* Mn3Rh3Sn2 [P4mm], on the lattice of Mn3Fe3Sn2: PBEsol mean nearest-neighbour (NN) spacing 2.609 Å, average distance from the Rh site to its 12 nearest neighbors 2.684 Å
* In4Al2P3As3 [Pmm2]: HSE06@PBE calculated direct band gap 1.381 eV
* Ga2CO [P3m1]: SevenNet-l3i5 (machine-learned potential) V/N 12.8 Å^3/atom
* gallite (CuGaS2): PBE (remark: doubtful) calculated E_gap 0.58 eV; vs measured: band gap 2.44 eV (chalcopyrite)